Calculated properties

Within r2SCAN meta-GGA, Fe12Ce2P7 [P-6] is found to have a G-modulus of 113 GPa and an E-modulus of 269 GPa.

Within r2SCAN meta-GGA, Ge3Te4 [R-3m] is found to have a G-modulus of 4 GPa and an E-modulus of 12 GPa.